{"compound": "In5As3S3", "space_group": "#8", "system": "(010) surface plane, slab: large", "method": "the study of adsorption in HSE06+D4 (starting from r²SCAN's structures)", "ΔE_H* (HSE06+D4) [eV]": 0.63}
{"compound": "h-HfRuP", "system": "(11-21) surface plane", "method": "the study of adsorption in HSE06+D4 (starting from r²SCAN's structures)", "ΔE_H* (HSE06+D4) [eV]": -1.24}
{"compound": "SrPd2Zn2", "space_group": "#139", "system": "(001) surface plane", "method": "the study of adsorption in HSE06+D4 (starting from r²SCAN's structures)", "ΔE_H* (HSE06+D4) [eV]": -0.513}
{"compound": "Ti4GaN2", "space_group": "Cmcm", "system": "(130) surface", "method": "the study of adsorption in HSE06+D4 (starting from r²SCAN's structures)", "ΔE_H* (HSE06+D4) [eV]": -1.34, "ΔE_N* (HSE06+D4) [eV]": -2.45, "HSE06+D4 adsorption energy difference (H minus N) [eV]": 1.11}